Compound, Symmetry, Theory, Modulus of rigidity (G) [GPa], Elastic modulus [GPa]
LiTiSe₂ (lithium titanium selenide), "P3̄m1, no. 164", DFT-LDA, 47, 114